Computed values

[DFT-PBEsol] BaAlBSnO6 (R3): average high-frequency dielectric constant = 3.392, static refractive index n(0) averaged over directions = 1.842, linear birefringence (e-ray index minus o-ray index) = -0.122
[SOGGA] Zn6Te5O (Pm): cell volume per atom = 24.5 A^3/atom
[DFT-PBEsol] Ge2HfN4 (R3m): lowest zone-center optical phonon frequency (negative if imaginary) = 86.65 1/cm, average lattice thermal conductivity at room temperature = 4.633 W/m·K, lattice contribution to the thermal conductivity normal to the c axis at room temperature = 4.672 W/m·K, κL along the c axis at room temperature = 4.556 W/m·K, mean phonon thermal conductivity κph at room temperature, excluding phonon-isotope scattering = 4.657 W/m·K
[DFT-r2SCAN] AlB4P5 (R3m): DOS near EF (about ±0.2 eV) = 0.056 states/eV per atom
[SevenNet-l3i5 (machine-learned potential)] BaPdGe3 (I4mm), ε_[110] = -1%, uniaxial (remark: without LO-TO splitting): highest phonon wavenumber at q = 0 (without LO–TO splitting) = 180 1/cm
[DFT-r2SCAN] Na3AuSe2 (R-3c), lattice fixed to that of Na3AuS2: average nearest-neighbor distance = 2.629 Å, mean radius of the first coordination shell around the selenium site = 2.404 Å
[PET-OMat-S (machine-learned potential)] Ti3Mo (Amm2): enthalpy of formation = -0.02 eV per atom
[EAM (force field)] PtAu2 (C2/m): cell volume per atom = 16.3 A^3/atom